{"compound": "Si(100)-(2×1), with one H on each dimer atom", "system": "reaction Si-H* + Si(nPr)(OMe)3 → Si-OMe* + SiH(nPr)(OMe)2 (Si(nPr)(OMe)3 = trimethoxy(propyl)silane), 1.18 nm² cell", "method": "r2SCAN+rVV10", "dTS(Si–O) of the bond formed in the reaction [angstrom]": 1.84, "dTS(Si–H) of the bond formed in the reaction [angstrom]": 1.78, "dTS(Si–H) of the bond cleaved in the reaction [angstrom]": 1.68, "dTS(Si–O) of the bond cleaved in the reaction [angstrom]": 1.81, "lower bound on the imaginary frequency of the transition state [cm-1]": 31, "zero-point correction to the activation energy measured from the separated reactants [eV]": 0.06}
{"compound": "a-Si2N2O with NH2, OH and NH surface densities of 1.7, 3.4 and 3.4 nm⁻²", "system": "reaction O-H* + SiCl4 → O-SiCl3* + HCl, 1.18 nm² cell", "method": "r2SCAN+rVV10", "remark": "one patch of a glass that a learned potential made; the slab has a lower form", "dTS(Si–O) of the bond formed in the reaction [angstrom]": 1.74, "dTS(O–H) of the bond cleaved in the reaction [angstrom]": 1.01, "dTS(Si–Cl) of the bond cleaved in the reaction [angstrom]": 2.57, "lower bound on the imaginary frequency of the transition state [cm-1]": 122, "zero-point correction to the activation energy measured from the separated reactants [eV]": -0.01}